Mn2FeNiGe2 (Amm2); SevenNet-0 (machine-learned potential); enthalpy of mixing ΔH_mix from the P63/mmc end members MnFeGe and MnNiGe -16.23 meV/atom